Computed values

a-Ga-Zn-O (cation ratio Ga:Zn = 5:1), Ga atom (bonded to 5 O at 1.91 to 2.06 Å), quenched, defect-free, sample ID 4
functional: LAK on r2SCAN geometries
remark: such values missed their lab check; a learned potential made the glass
quadrupole interaction constant C_Q of the ⁷¹Ga nucleus: -5.6 MHz

a-In-Ga-O (cation ratio In:Ga = 1:5), Ga atom (bonded to 5 O; 3.90 Å from the defect) at an O vacancy with one H 2.2 Å away (charge -1; as H on metal; the missing O was bonded to 3 Ga; the metals nearest to the vacant site are Ga at 1.5 Å, Ga at 1.6 Å, Ga at 2.2 Å, In at 3.2 Å and Ga at 3.4 Å)
functional: LAK on r2SCAN geometries
remark: such values missed their lab check; a learned potential made the glass; metals trap two of the electrons, and in HSE06 such forms are almost never as stable as charge +1
quadrupole interaction constant C_Q of the ⁷¹Ga nucleus: -16.7 MHz

a-Ga-Zn-O (cation ratio Ga:Zn = 1:1), Ga atom (with a share of the trapped electrons; neighbours O at 1.87, 1.88 and 1.95 Å; nearest metal Zn at 2.39 Å; 1.68 Å from the defect) at an O vacancy (charge 0; the missing O was bonded to 2 Ga and 1 Zn; nearest metals Ga at 1.7 Å, Zn at 1.9 Å, Ga at 2.9 Å, Ga at 3.0 Å and Ga at 3.6 Å)
functional: DFT-r2SCAN
remark: such values missed their lab check; a learned potential made the glass; includes a lasting rearrangement of the glass
quadrupole interaction constant C_Q of the ⁷¹Ga nucleus: 21.3 MHz
η (EFG): 0.84

a-In-Ga-O (cation ratio In:Ga = 1:2), Ga atom (bonded to 4 O; 2.77 Å from the defect) at an O vacancy with one H 2.3 Å away (charge -1; as H on metal; the missing O was bonded to 1 In and 3 Ga; the metals nearest to the vacant site are Ga at 1.6 Å, Ga at 1.7 Å, Ga at 2.3 Å, In at 2.7 Å and Ga at 3.3 Å)
functional: DFT-r2SCAN
remark: such values missed their lab check; a learned potential made the glass; metals trap two of the electrons, and in HSE06 such forms are almost never as stable as charge +1
quadrupole interaction constant C_Q of the ⁷¹Ga nucleus: -16.5 MHz
η (EFG): 0.45